Relaxed structures from a DFT study of these cases:
- a 2-atom Fe cluster on bare ZrN(100)
- a single Fe adatom on bare ZrN(100)
- a 3-atom Fe cluster on bare ZrN(100)
- a 4-atom Fe cluster on bare ZrN(100)
- a 5-atom Fe cluster on bare ZrN(100)
- a 6-atom Fe cluster on bare ZrN(100)

They can include metastable forms and reference structures, such as a clean host or a free molecule. Learned potentials proposed many of the starting structures, and made any amorphous part.

A slab (Fe4N52Zr52, net moment 13.1 μB), relaxed in r2SCAN+rVV10 with the first 52 atoms held:
108
Lattice="11.6696 0 0 0 11.6696 0 0 0 25.4" pbc="T T F"
N 0 0 2
Zr 2.244 0.449 2
N 4.488 0.898 2
Zr 6.732 1.346 2
N 8.977 1.795 2
Zr 11.221 2.244 2
N 1.795 2.693 2
Zr 4.04 3.142 2
N 6.284 3.591 2
Zr 8.528 4.04 2
N 10.772 4.488 2
Zr 1.346 4.937 2
N 3.591 5.386 2
Zr 5.835 5.835 2
N 8.079 6.284 2
Zr 10.323 6.732 2
N 0.898 7.181 2
Zr 3.142 7.63 2
N 5.386 8.079 2
Zr 7.63 8.528 2
N 9.874 8.977 2
Zr 0.449 9.425 2
N 2.693 9.874 2
Zr 4.937 10.323 2
N 7.181 10.772 2
Zr 9.425 11.221 2
Zr 0 0 4.289
N 2.244 0.449 4.289
Zr 4.488 0.898 4.289
N 6.732 1.346 4.289
Zr 8.977 1.795 4.289
N 11.221 2.244 4.289
Zr 1.795 2.693 4.289
N 4.04 3.142 4.289
Zr 6.284 3.591 4.289
N 8.528 4.04 4.289
Zr 10.772 4.488 4.289
N 1.346 4.937 4.289
Zr 3.591 5.386 4.289
N 5.835 5.835 4.289
Zr 8.079 6.284 4.289
N 10.323 6.732 4.289
Zr 0.898 7.181 4.289
N 3.142 7.63 4.289
Zr 5.386 8.079 4.289
N 7.63 8.528 4.289
Zr 9.874 8.977 4.289
N 0.449 9.425 4.289
Zr 2.693 9.874 4.289
N 4.937 10.323 4.289
Zr 7.181 10.772 4.289
N 9.425 11.221 4.289
N 10.772 4.488 6.534
N 0 -0.001 6.636
Zr 2.243 0.454 6.578
N 4.49 0.9 6.61
Zr 6.739 1.346 6.574
N 8.976 1.793 6.641
Zr 11.223 2.239 6.592
N 1.798 2.693 6.641
Zr 4.035 3.139 6.573
N 6.281 3.59 6.642
Zr 8.519 4.037 6.593
Zr 1.355 4.94 6.593
N 3.594 5.387 6.642
Zr 5.839 5.837 6.574
N 8.077 6.284 6.641
Zr 10.321 6.738 6.591
N 0.898 7.183 6.641
Zr 3.135 7.631 6.575
N 5.384 8.077 6.61
Zr 7.632 8.522 6.578
N 9.875 8.977 6.636
Zr 0.45 9.422 6.578
N 2.691 9.876 6.609
Zr 4.937 10.323 6.581
N 7.183 10.771 6.609
Zr 9.424 11.224 6.578
Zr 10.772 4.488 8.749
Zr 4.5 0.879 8.782
N 11.227 2.218 8.832
Zr 6.247 3.574 8.823
N 8.507 4.034 8.796
N 1.367 4.942 8.796
Zr 3.628 5.402 8.823
N 10.317 6.758 8.832
Zr 5.375 8.098 8.782
Zr 9.86 9.011 8.812
Zr 2.709 9.887 8.783
Zr 7.165 10.759 8.783
Zr 0.014 11.635 8.812
N 2.25 0.447 8.915
N 6.727 1.336 8.9
Zr 8.955 1.753 8.902
Zr 1.833 2.666 8.902
N 4.048 3.135 8.908
N 5.827 5.841 8.908
Zr 8.041 6.311 8.902
Zr 0.92 7.224 8.902
N 3.147 7.64 8.9
N 7.624 8.53 8.915
N 0.454 9.428 8.922
N 4.937 10.323 8.937
N 9.42 11.218 8.923
Fe 8.976 4.127 10.728
Fe 0.898 4.85 10.728
Fe 11.094 2.886 10.777
Fe 10.45 6.091 10.777

A slab (Fe4N52Zr52, net moment 9.8 μB), relaxed in r2SCAN+rVV10 with the first 52 atoms held:
108
Lattice="11.6696 0 0 0 11.6696 0 0 0 25.4" pbc="T T F"
N 0 0 2
Zr 2.244 0.449 2
N 4.488 0.898 2
Zr 6.732 1.346 2
N 8.977 1.795 2
Zr 11.221 2.244 2
N 1.795 2.693 2
Zr 4.04 3.142 2
N 6.284 3.591 2
Zr 8.528 4.04 2
N 10.772 4.488 2
Zr 1.346 4.937 2
N 3.591 5.386 2
Zr 5.835 5.835 2
N 8.079 6.284 2
Zr 10.323 6.732 2
N 0.898 7.181 2
Zr 3.142 7.63 2
N 5.386 8.079 2
Zr 7.63 8.528 2
N 9.874 8.977 2
Zr 0.449 9.425 2
N 2.693 9.874 2
Zr 4.937 10.323 2
N 7.181 10.772 2
Zr 9.425 11.221 2
Zr 0 0 4.289
N 2.244 0.449 4.289
Zr 4.488 0.898 4.289
N 6.732 1.346 4.289
Zr 8.977 1.795 4.289
N 11.221 2.244 4.289
Zr 1.795 2.693 4.289
N 4.04 3.142 4.289
Zr 6.284 3.591 4.289
N 8.528 4.04 4.289
Zr 10.772 4.488 4.289
N 1.346 4.937 4.289
Zr 3.591 5.386 4.289
N 5.835 5.835 4.289
Zr 8.079 6.284 4.289
N 10.323 6.732 4.289
Zr 0.898 7.181 4.289
N 3.142 7.63 4.289
Zr 5.386 8.079 4.289
N 7.63 8.528 4.289
Zr 9.874 8.977 4.289
N 0.449 9.425 4.289
Zr 2.693 9.874 4.289
N 4.937 10.323 4.289
Zr 7.181 10.772 4.289
N 9.425 11.221 4.289
N -0.001 0.002 6.61
Zr 2.251 0.455 6.576
N 4.493 0.887 6.601
Zr 6.729 1.332 6.574
N 8.977 1.795 6.615
Zr 11.225 2.258 6.574
N 1.792 2.704 6.601
Zr 4.033 3.135 6.576
N 6.284 3.589 6.611
Zr 8.53 4.05 6.562
Zr 1.331 4.945 6.572
N 3.588 5.385 6.615
Zr 5.84 5.842 6.563
N 8.072 6.276 6.626
Zr 10.309 6.742 6.622
Zr 3.141 7.631 6.576
Zr 7.644 8.518 6.622
N 9.882 8.985 6.626
Zr 0.445 9.419 6.563
N 2.696 9.876 6.614
Zr 4.952 10.315 6.572
Zr 9.423 11.211 6.562
N 10.765 4.498 6.66
N 0.894 7.184 6.661
N 5.39 8.076 6.66
N 7.189 10.762 6.66
Zr 0.031 0.048 8.774
Zr 4.478 0.899 8.776
Zr 8.976 1.795 8.777
Zr 1.806 2.691 8.776
Zr 6.253 3.542 8.775
N 8.508 3.995 8.847
Zr 3.591 5.368 8.777
N 10.337 6.724 8.787
N 7.616 8.535 8.789
Zr 2.692 9.893 8.777
N 2.257 0.453 8.932
N 6.734 1.331 8.933
N 11.219 2.26 8.933
N 4.027 3.138 8.931
Zr 10.779 4.46 8.874
N 1.347 4.934 8.877
N 5.795 5.796 8.85
Zr 7.997 6.17 8.905
Zr 0.933 7.189 8.872
N 3.141 7.63 8.936
Zr 5.35 8.073 8.871
Zr 9.955 9.091 8.904
N 0.488 9.466 8.851
N 4.936 10.326 8.878
Zr 7.176 10.799 8.873
N 9.445 11.264 8.85
Fe 10.006 6.946 10.612
Fe 7.952 8.308 10.613
Fe 8.272 6.553 12.027
Fe 9.661 8.67 12.055

A slab (Fe4N52Zr52, net moment 12.3 μB), relaxed in RPBE with the first 52 atoms held:
108
Lattice="11.6696 0 0 0 11.6696 0 0 0 25.4" pbc="T T F"
N 0 0 2
Zr 2.244 0.449 2
N 4.488 0.898 2
Zr 6.732 1.346 2
N 8.977 1.795 2
Zr 11.221 2.244 2
N 1.795 2.693 2
Zr 4.04 3.142 2
N 6.284 3.591 2
Zr 8.528 4.04 2
N 10.772 4.488 2
Zr 1.346 4.937 2
N 3.591 5.386 2
Zr 5.835 5.835 2
N 8.079 6.284 2
Zr 10.323 6.732 2
N 0.898 7.181 2
Zr 3.142 7.63 2
N 5.386 8.079 2
Zr 7.63 8.528 2
N 9.874 8.977 2
Zr 0.449 9.425 2
N 2.693 9.874 2
Zr 4.937 10.323 2
N 7.181 10.772 2
Zr 9.425 11.221 2
Zr 0 0 4.289
N 2.244 0.449 4.289
Zr 4.488 0.898 4.289
N 6.732 1.346 4.289
Zr 8.977 1.795 4.289
N 11.221 2.244 4.289
Zr 1.795 2.693 4.289
N 4.04 3.142 4.289
Zr 6.284 3.591 4.289
N 8.528 4.04 4.289
Zr 10.772 4.488 4.289
N 1.346 4.937 4.289
Zr 3.591 5.386 4.289
N 5.835 5.835 4.289
Zr 8.079 6.284 4.289
N 10.323 6.732 4.289
Zr 0.898 7.181 4.289
N 3.142 7.63 4.289
Zr 5.386 8.079 4.289
N 7.63 8.528 4.289
Zr 9.874 8.977 4.289
N 0.449 9.425 4.289
Zr 2.693 9.874 4.289
N 4.937 10.323 4.289
Zr 7.181 10.772 4.289
N 9.425 11.221 4.289
Zr 2.244 0.444 6.616
Zr 6.735 1.344 6.617
N 8.975 1.797 6.638
Zr 11.221 2.244 6.621
N 1.797 2.691 6.638
Zr 4.037 3.144 6.617
Zr 8.528 4.044 6.616
N 10.774 4.49 6.638
Zr 1.351 4.937 6.616
Zr 5.838 5.827 6.63
Zr 10.321 6.73 6.617
Zr 3.134 7.627 6.63
N 5.386 8.079 6.572
Zr 7.638 8.53 6.63
Zr 0.451 9.428 6.617
Zr 4.934 10.331 6.63
Zr 9.421 11.221 6.616
N 11.668 11.668 6.638
N 4.487 0.9 6.666
N 6.285 3.588 6.666
N 3.59 5.384 6.672
N 8.081 6.283 6.672
N 0.895 7.18 6.666
N 9.877 8.977 6.666
N 2.691 9.875 6.672
N 7.182 10.774 6.672
Zr 11.658 0.017 8.839
Zr 8.994 1.807 8.839
Zr 1.778 2.682 8.839
Zr 10.783 4.471 8.839
Zr 5.386 8.079 8.81
Zr 4.473 0.936 8.871
Zr 6.299 3.553 8.871
N 5.841 5.809 8.892
Zr 0.86 7.166 8.871
N 3.116 7.624 8.892
N 7.656 8.534 8.892
Zr 9.912 8.992 8.871
N 4.931 10.349 8.892
N 2.236 0.456 8.991
N 6.739 1.351 9.001
N 11.221 2.244 9.014
N 4.033 3.137 9.001
N 8.536 4.033 8.991
N 1.34 4.929 8.991
Zr 3.565 5.345 8.953
Zr 8.12 6.258 8.953
N 10.328 6.726 9.001
N 0.444 9.432 9.001
Zr 2.652 9.9 8.953
Zr 7.207 10.813 8.953
N 9.432 11.229 8.991
Fe 5.729 6.369 10.821
Fe 3.676 7.736 10.821
Fe 7.096 8.422 10.821
Fe 5.043 9.789 10.821

A slab (Fe4N52Zr52, net moment 9.4 μB), relaxed in RPBE with the first 52 atoms held:
108
Lattice="11.6696 0 0 0 11.6696 0 0 0 25.4" pbc="T T F"
N 0 0 2
Zr 2.244 0.449 2
N 4.488 0.898 2
Zr 6.732 1.346 2
N 8.977 1.795 2
Zr 11.221 2.244 2
N 1.795 2.693 2
Zr 4.04 3.142 2
N 6.284 3.591 2
Zr 8.528 4.04 2
N 10.772 4.488 2
Zr 1.346 4.937 2
N 3.591 5.386 2
Zr 5.835 5.835 2
N 8.079 6.284 2
Zr 10.323 6.732 2
N 0.898 7.181 2
Zr 3.142 7.63 2
N 5.386 8.079 2
Zr 7.63 8.528 2
N 9.874 8.977 2
Zr 0.449 9.425 2
N 2.693 9.874 2
Zr 4.937 10.323 2
N 7.181 10.772 2
Zr 9.425 11.221 2
Zr 0 0 4.289
N 2.244 0.449 4.289
Zr 4.488 0.898 4.289
N 6.732 1.346 4.289
Zr 8.977 1.795 4.289
N 11.221 2.244 4.289
Zr 1.795 2.693 4.289
N 4.04 3.142 4.289
Zr 6.284 3.591 4.289
N 8.528 4.04 4.289
Zr 10.772 4.488 4.289
N 1.346 4.937 4.289
Zr 3.591 5.386 4.289
N 5.835 5.835 4.289
Zr 8.079 6.284 4.289
N 10.323 6.732 4.289
Zr 0.898 7.181 4.289
N 3.142 7.63 4.289
Zr 5.386 8.079 4.289
N 7.63 8.528 4.289
Zr 9.874 8.977 4.289
N 0.449 9.425 4.289
Zr 2.693 9.874 4.289
N 4.937 10.323 4.289
Zr 7.181 10.772 4.289
N 9.425 11.221 4.289
N 0.001 0.004 6.635
Zr 2.251 0.454 6.614
N 4.492 0.89 6.631
Zr 6.729 1.334 6.613
N 8.977 1.795 6.639
Zr 11.225 2.257 6.613
N 1.792 2.701 6.631
Zr 4.033 3.136 6.614
N 6.283 3.587 6.636
Zr 8.528 4.049 6.602
Zr 1.334 4.943 6.614
N 3.588 5.386 6.641
Zr 5.84 5.839 6.604
Zr 3.142 7.63 6.614
Zr 0.444 9.421 6.604
N 2.695 9.874 6.64
Zr 4.949 10.317 6.615
Zr 9.425 11.212 6.602
N 10.765 4.496 6.685
N 8.073 6.277 6.662
Zr 10.311 6.741 6.669
N 0.894 7.185 6.685
N 5.389 8.075 6.685
Zr 7.642 8.519 6.669
N 9.88 8.983 6.662
N 7.188 10.764 6.685
Zr 0.029 0.045 8.827
Zr 4.479 0.897 8.833
Zr 8.976 1.795 8.826
Zr 1.805 2.693 8.833
Zr 6.254 3.545 8.827
Zr 3.591 5.368 8.83
Zr 2.693 9.893 8.83
N 8.506 4.001 8.932
Zr 10.779 4.457 8.918
N 5.801 5.797 8.934
N 10.338 6.724 8.862
Zr 0.935 7.189 8.917
Zr 5.348 8.073 8.917
N 7.615 8.536 8.863
N 0.482 9.463 8.935
Zr 7.175 10.803 8.917
N 9.447 11.258 8.933
N 2.255 0.454 9.007
N 6.733 1.334 9.013
N 11.22 2.257 9.013
N 4.029 3.137 9.007
N 1.346 4.935 8.97
Zr 8.003 6.176 8.97
N 3.142 7.63 9.018
Zr 9.95 9.084 8.969
N 4.938 10.325 8.971
Fe 10.014 6.942 10.712
Fe 7.944 8.317 10.712
Fe 8.282 6.578 12.166
Fe 9.659 8.66 12.187

A slab (Fe5N52Zr52, net moment 14.9 μB), relaxed in r2SCAN+rVV10 with the first 52 atoms held:
109
Lattice="11.6696 0 0 0 11.6696 0 0 0 25.4" pbc="T T F"
N 0 0 2
Zr 2.244 0.449 2
N 4.488 0.898 2
Zr 6.732 1.346 2
N 8.977 1.795 2
Zr 11.221 2.244 2
N 1.795 2.693 2
Zr 4.04 3.142 2
N 6.284 3.591 2
Zr 8.528 4.04 2
N 10.772 4.488 2
Zr 1.346 4.937 2
N 3.591 5.386 2
Zr 5.835 5.835 2
N 8.079 6.284 2
Zr 10.323 6.732 2
N 0.898 7.181 2
Zr 3.142 7.63 2
N 5.386 8.079 2
Zr 7.63 8.528 2
N 9.874 8.977 2
Zr 0.449 9.425 2
N 2.693 9.874 2
Zr 4.937 10.323 2
N 7.181 10.772 2
Zr 9.425 11.221 2
Zr 0 0 4.289
N 2.244 0.449 4.289
Zr 4.488 0.898 4.289
N 6.732 1.346 4.289
Zr 8.977 1.795 4.289
N 11.221 2.244 4.289
Zr 1.795 2.693 4.289
N 4.04 3.142 4.289
Zr 6.284 3.591 4.289
N 8.528 4.04 4.289
Zr 10.772 4.488 4.289
N 1.346 4.937 4.289
Zr 3.591 5.386 4.289
N 5.835 5.835 4.289
Zr 8.079 6.284 4.289
N 10.323 6.732 4.289
Zr 0.898 7.181 4.289
N 3.142 7.63 4.289
Zr 5.386 8.079 4.289
N 7.63 8.528 4.289
Zr 9.874 8.977 4.289
N 0.449 9.425 4.289
Zr 2.693 9.874 4.289
N 4.937 10.323 4.289
Zr 7.181 10.772 4.289
N 9.425 11.221 4.289
Zr 2.235 0.448 6.616
N 4.489 0.898 6.647
Zr 6.739 1.343 6.575
Zr 11.23 2.239 6.616
N 1.804 2.691 6.606
Zr 4.037 3.138 6.552
N 6.286 3.591 6.615
Zr 8.542 4.034 6.566
N 10.775 4.487 6.621
Zr 1.347 4.935 6.619
Zr 5.825 5.842 6.577
N 8.077 6.28 6.601
Zr 10.325 6.726 6.566
Zr 3.134 7.631 6.572
N 5.375 8.088 6.608
Zr 7.622 8.529 6.574
N 9.875 8.978 6.62
Zr 0.449 9.435 6.572
Zr 4.924 10.327 6.568
N 7.184 10.772 6.614
Zr 9.441 11.233 6.566
N 8.984 1.796 6.657
N 3.587 5.386 6.651
N 0.895 7.182 6.661
N 2.687 9.876 6.661
N -0.001 11.665 6.654
N 2.238 0.442 8.79
N 11.225 2.239 8.777
N 4.105 3.159 8.796
Zr 6.292 3.602 8.777
N 1.355 4.93 8.813
Zr 8.052 6.299 8.769
Zr 5.393 8.087 8.776
Zr 9.847 8.959 8.778
Zr 7.183 10.761 8.778
Zr 4.549 0.896 8.866
N 6.744 1.348 8.944
Zr 8.947 1.789 8.876
Zr 1.898 2.708 8.885
N 8.508 4.062 8.877
Zr 10.703 4.54 8.862
Zr 3.629 5.404 8.865
N 5.832 5.836 8.939
N 10.282 6.754 8.876
Zr 0.877 7.189 8.874
N 3.147 7.647 8.89
N 7.618 8.535 8.931
N 0.426 9.39 8.862
Zr 2.695 9.849 8.879
N 4.955 10.306 8.864
N 9.405 11.203 8.858
Zr 11.628 11.628 8.977
Fe 2.321 0.471 10.706
Fe 11.346 2.411 10.672
Fe 1.192 4.78 10.722
Fe 1.744 2.559 11.696
Fe 0.276 0.536 11.826

A slab (Fe5N52Zr52, net moment 14.7 μB), relaxed in r2SCAN+rVV10 with the first 52 atoms held:
109
Lattice="11.6696 0 0 0 11.6696 0 0 0 25.4" pbc="T T F"
N 0 0 2
Zr 2.244 0.449 2
N 4.488 0.898 2
Zr 6.732 1.346 2
N 8.977 1.795 2
Zr 11.221 2.244 2
N 1.795 2.693 2
Zr 4.04 3.142 2
N 6.284 3.591 2
Zr 8.528 4.04 2
N 10.772 4.488 2
Zr 1.346 4.937 2
N 3.591 5.386 2
Zr 5.835 5.835 2
N 8.079 6.284 2
Zr 10.323 6.732 2
N 0.898 7.181 2
Zr 3.142 7.63 2
N 5.386 8.079 2
Zr 7.63 8.528 2
N 9.874 8.977 2
Zr 0.449 9.425 2
N 2.693 9.874 2
Zr 4.937 10.323 2
N 7.181 10.772 2
Zr 9.425 11.221 2
Zr 0 0 4.289
N 2.244 0.449 4.289
Zr 4.488 0.898 4.289
N 6.732 1.346 4.289
Zr 8.977 1.795 4.289
N 11.221 2.244 4.289
Zr 1.795 2.693 4.289
N 4.04 3.142 4.289
Zr 6.284 3.591 4.289
N 8.528 4.04 4.289
Zr 10.772 4.488 4.289
N 1.346 4.937 4.289
Zr 3.591 5.386 4.289
N 5.835 5.835 4.289
Zr 8.079 6.284 4.289
N 10.323 6.732 4.289
Zr 0.898 7.181 4.289
N 3.142 7.63 4.289
Zr 5.386 8.079 4.289
N 7.63 8.528 4.289
Zr 9.874 8.977 4.289
N 0.449 9.425 4.289
Zr 2.693 9.874 4.289
N 4.937 10.323 4.289
Zr 7.181 10.772 4.289
N 9.425 11.221 4.289
Zr 2.239 0.435 6.566
N 4.487 0.895 6.606
Zr 6.739 1.342 6.569
N 8.982 1.792 6.648
Zr 11.222 2.244 6.562
N 1.798 2.701 6.612
Zr 4.048 3.142 6.573
N 6.295 3.585 6.606
Zr 8.535 4.042 6.571
N 10.775 4.493 6.649
Zr 1.342 4.959 6.563
N 3.589 5.392 6.612
Zr 5.842 5.829 6.571
N 8.085 6.282 6.644
Zr 10.332 6.739 6.612
Zr 3.118 7.632 6.567
N 5.378 8.077 6.621
Zr 7.632 8.526 6.552
N 9.866 8.971 6.608
Zr 0.44 9.415 6.616
Zr 4.929 10.325 6.573
N 7.18 10.769 6.648
Zr 9.439 11.212 6.632
N 0.002 11.667 6.618
N 0.897 7.181 6.655
N 2.687 9.87 6.662
Zr 4.487 0.911 8.775
Zr 8.966 1.816 8.836
Zr 1.83 2.713 8.769
Zr 6.277 3.579 8.776
N 1.385 4.922 8.848
Zr 3.618 5.37 8.776
N 10.334 6.726 8.787
Zr 5.382 8.071 8.779
N 7.564 8.512 8.812
N 0.456 9.412 8.781
Zr 7.134 10.776 8.841
Zr 0.062 0.094 8.861
N 2.27 0.473 8.874
N 6.731 1.355 8.897
N 11.247 2.275 8.893
N 4.049 3.141 8.929
N 8.518 4.01 8.872
Zr 10.794 4.457 8.863
N 5.828 5.83 8.934
Zr 8.027 6.25 8.865
N 3.159 7.621 8.861
Zr 9.757 8.936 8.884
Zr 2.723 9.885 8.882
N 4.932 10.322 8.937
N 9.418 11.216 8.873
Zr 0.948 7.157 8.988
Fe 10.248 6.667 10.702
Fe 0.209 9.513 10.667
Fe 9.86 10.998 10.749
Fe 9.921 8.753 11.73
Fe 0.433 7.556 11.828

A slab (Fe5N52Zr52, net moment 12.7 μB), relaxed in r2SCAN+rVV10 with the first 52 atoms held:
109
Lattice="11.6696 0 0 0 11.6696 0 0 0 25.4" pbc="T T F"
N 0 0 2
Zr 2.244 0.449 2
N 4.488 0.898 2
Zr 6.732 1.346 2
N 8.977 1.795 2
Zr 11.221 2.244 2
N 1.795 2.693 2
Zr 4.04 3.142 2
N 6.284 3.591 2
Zr 8.528 4.04 2
N 10.772 4.488 2
Zr 1.346 4.937 2
N 3.591 5.386 2
Zr 5.835 5.835 2
N 8.079 6.284 2
Zr 10.323 6.732 2
N 0.898 7.181 2
Zr 3.142 7.63 2
N 5.386 8.079 2
Zr 7.63 8.528 2
N 9.874 8.977 2
Zr 0.449 9.425 2
N 2.693 9.874 2
Zr 4.937 10.323 2
N 7.181 10.772 2
Zr 9.425 11.221 2
Zr 0 0 4.289
N 2.244 0.449 4.289
Zr 4.488 0.898 4.289
N 6.732 1.346 4.289
Zr 8.977 1.795 4.289
N 11.221 2.244 4.289
Zr 1.795 2.693 4.289
N 4.04 3.142 4.289
Zr 6.284 3.591 4.289
N 8.528 4.04 4.289
Zr 10.772 4.488 4.289
N 1.346 4.937 4.289
Zr 3.591 5.386 4.289
N 5.835 5.835 4.289
Zr 8.079 6.284 4.289
N 10.323 6.732 4.289
Zr 0.898 7.181 4.289
N 3.142 7.63 4.289
Zr 5.386 8.079 4.289
N 7.63 8.528 4.289
Zr 9.874 8.977 4.289
N 0.449 9.425 4.289
Zr 2.693 9.874 4.289
N 4.937 10.323 4.289
Zr 7.181 10.772 4.289
N 9.425 11.221 4.289
N 11.667 0.002 6.612
Zr 2.244 0.449 6.572
N 4.491 0.896 6.612
Zr 6.737 1.347 6.575
Zr 11.215 2.251 6.57
N 1.797 2.696 6.613
Zr 4.046 3.148 6.57
N 6.283 3.587 6.634
Zr 8.53 4.028 6.593
N 10.775 4.488 6.634
Zr 1.346 4.941 6.576
Zr 5.823 5.833 6.593
N 8.079 6.284 6.567
Zr 10.335 6.734 6.593
Zr 3.143 7.626 6.576
N 5.382 8.079 6.634
Zr 7.628 8.54 6.593
N 9.874 8.98 6.634
Zr 0.442 9.42 6.57
N 2.691 9.872 6.612
Zr 4.943 10.317 6.57
Zr 9.421 11.22 6.576
N 8.976 1.794 6.654
N 3.589 5.386 6.655
N 0.899 7.181 6.654
N 7.181 10.774 6.654
Zr 0.018 0.015 8.778
Zr 4.47 0.882 8.778
Zr 1.811 2.675 8.779
N 8.531 4.02 8.791
N 5.815 5.831 8.79
Zr 8.079 6.284 8.808
N 10.343 6.736 8.791
N 7.627 8.548 8.791
Zr 2.678 9.893 8.778
N 2.244 0.449 8.929
N 6.718 1.33 8.907
Zr 8.993 1.768 8.866
N 11.242 2.232 8.892
N 4.028 3.121 8.892
Zr 6.247 3.537 8.88
Zr 10.826 4.452 8.88
N 1.363 4.923 8.907
Zr 3.563 5.37 8.866
Zr 0.926 7.198 8.865
N 3.125 7.644 8.906
Zr 5.332 8.116 8.88
Zr 9.911 9.03 8.88
N 0.461 9.446 8.892
N 4.917 10.335 8.892
Zr 7.165 10.8 8.865
N 9.44 11.238 8.907
Fe 8.465 4.378 10.683
Fe 6.171 5.897 10.683
Fe 9.981 6.669 10.683
Fe 7.693 8.187 10.683
Fe 8.076 6.281 11.997

A slab (Fe5N52Zr52, net moment 12.8 μB), relaxed in RPBE with the first 52 atoms held:
109
Lattice="11.6696 0 0 0 11.6696 0 0 0 25.4" pbc="T T F"
N 0 0 2
Zr 2.244 0.449 2
N 4.488 0.898 2
Zr 6.732 1.346 2
N 8.977 1.795 2
Zr 11.221 2.244 2
N 1.795 2.693 2
Zr 4.04 3.142 2
N 6.284 3.591 2
Zr 8.528 4.04 2
N 10.772 4.488 2
Zr 1.346 4.937 2
N 3.591 5.386 2
Zr 5.835 5.835 2
N 8.079 6.284 2
Zr 10.323 6.732 2
N 0.898 7.181 2
Zr 3.142 7.63 2
N 5.386 8.079 2
Zr 7.63 8.528 2
N 9.874 8.977 2
Zr 0.449 9.425 2
N 2.693 9.874 2
Zr 4.937 10.323 2
N 7.181 10.772 2
Zr 9.425 11.221 2
Zr 0 0 4.289
N 2.244 0.449 4.289
Zr 4.488 0.898 4.289
N 6.732 1.346 4.289
Zr 8.977 1.795 4.289
N 11.221 2.244 4.289
Zr 1.795 2.693 4.289
N 4.04 3.142 4.289
Zr 6.284 3.591 4.289
N 8.528 4.04 4.289
Zr 10.772 4.488 4.289
N 1.346 4.937 4.289
Zr 3.591 5.386 4.289
N 5.835 5.835 4.289
Zr 8.079 6.284 4.289
N 10.323 6.732 4.289
Zr 0.898 7.181 4.289
N 3.142 7.63 4.289
Zr 5.386 8.079 4.289
N 7.63 8.528 4.289
Zr 9.874 8.977 4.289
N 0.449 9.425 4.289
Zr 2.693 9.874 4.289
N 4.937 10.323 4.289
Zr 7.181 10.772 4.289
N 9.425 11.221 4.289
Zr 2.236 0.448 6.647
Zr 6.739 1.342 6.612
N 1.806 2.694 6.643
Zr 4.038 3.137 6.59
N 6.287 3.59 6.642
Zr 8.541 4.032 6.604
Zr 5.831 5.841 6.614
N 8.078 6.279 6.631
Zr 10.323 6.723 6.61
Zr 3.139 7.632 6.616
N 5.381 8.084 6.63
Zr 7.624 8.529 6.612
N 9.873 8.976 6.64
Zr 0.447 9.434 6.612
Zr 4.929 10.324 6.61
N 7.183 10.772 6.64
Zr 9.434 11.229 6.608
N 4.489 0.897 6.679
N 8.981 1.793 6.683
Zr 11.229 2.239 6.657
N 10.772 4.485 6.657
Zr 1.337 4.927 6.658
N 3.586 5.384 6.664
N 0.893 7.181 6.667
N 2.687 9.876 6.678
N 11.668 11.664 6.68
N 2.248 0.427 8.839
N 11.201 2.225 8.827
Zr 6.292 3.602 8.828
Zr 8.051 6.299 8.827
Zr 5.39 8.083 8.831
Zr 9.846 8.953 8.829
Zr 7.18 10.754 8.833
Zr 4.545 0.891 8.917
Zr 8.94 1.784 8.923
N 4.099 3.159 8.884
Zr 10.699 4.527 8.937
Zr 3.631 5.412 8.874
Zr 0.884 7.207 8.87
Zr 2.702 9.841 8.913
N 6.737 1.347 9.019
Zr 1.907 2.705 8.952
N 8.511 4.053 8.956
N 1.359 4.954 8.959
N 5.835 5.834 9.011
N 10.296 6.743 8.977
N 3.139 7.634 9.004
N 7.618 8.53 9.007
N 0.425 9.394 8.951
N 4.946 10.311 8.967
N 9.404 11.203 8.953
Zr 11.624 11.614 9.013
Fe 2.154 0.569 10.74
Fe 11.5 2.362 10.689
Fe 1.071 4.433 10.853
Fe 1.847 2.483 12.043
Fe 0.254 0.587 12.062
